Calculated properties

We ran vdW-DF-cx on SnHfC₂ (P4̄m2) (remark: without LO-TO splitting) and found that its top optical phonon is 654 cm-1.